| crystal | symmetry | theory | mean atomic volume [Å³/atom] |
|---|---|---|---|
| WMo | Cmme, #67 | EAM (force field) | 16 |